With DFT (LDA), we obtain for tetragonal VRu4Ge3 (I4/mmm, tetragonal) an electronic density of states near the Fermi level (within about 0.2 eV) of 0.532 states/eV per atom and a largest atomic spin magnetic moment of 0.738 μB.

With TASK, we obtain for Pt4In (Imma) (remark: doubtful) an electronic density of states near the Fermi level (within about 0.2 eV) of 0.531 states/eV per atom.